Computed values

Calculations on the (100) face of indium oxide (In2O3) (C2/m) (film thickness 11.6 Å) with HSE06@PBE yield an E_vac − E_VBM of 7.44 eV. Experimentally, In2O3 (Ia-3) has an ionisation energy of 8.15 eV. With DFT (PBE), we obtain for a neutral Co-site vacancy (8-fold site) in Fe2Co3 (I4/mmm) (25-atom host supercell) a D(E) averaged from about 0.4 eV below to about 0.4 eV above E_F of 0.799 states/eV per atom, a spin polarization near the Fermi level of -59.63 %, a net spin magnetic moment per cell of 50.89 μB and a largest local spin magnetic moment μ_spin of 2.756 μB. Calculations on a 2D slab of W3Te2S4 with DFT (PBEsol) yield a frequency of the highest optical mode at Γ in the computed cell of 404.1 cm^-1. Calculations on a Mg-for-Na substitution in NaLuO2 (I41/amd) (1-in-8 replacement) with vdW-DF-cx yield a calculated maximum gap around the Fermi energy of 3.440 eV and a calculated energy separation between the highest filled and lowest empty states of 0.000 eV. Calculations on a Hf-for-Zr substitution in ZrSnTe (P4/nmm) (1-in-8 replacement) with DFT (PBE) yield an a-axis length of 4.106 Å, a c of 8.782 Å, a ⟨d_NN⟩ (dopant site, 9-fold coordination) of 3.083 Å and a change in cell volume per atom of -0.161 %. With DFT (PBEsol), we obtain for a S-for-P substitution (site 2 of 3) in ordered AlP0.75Sb0.25 (P1) (1-in-12 replacement) a substitutional energy of 0.03 eV. Calculations on HfCo2Si (P4/mmm) with DFT (PBEsol) yield an elastic stiffness coefficient c13 of 149.8 GPa, an elastic stiffness coefficient c33 of 331.0 GPa, an elastic stiffness coefficient c44 of 96.25 GPa, a Voigt-Reuss-Hill Poisson ratio ν_VRH of 0.322, a longitudinal sound velocity v_l (polycrystalline) of 5.340 km/s and a S-wave velocity of the polycrystalline material of 2.734 km/s. Calculations on Ag2As2S3Te2Se (Cm) with r2SCAN meta-GGA yield a D(E) averaged from about 0.4 eV below to about 0.4 eV above E_F of 0.300 states/eV per atom.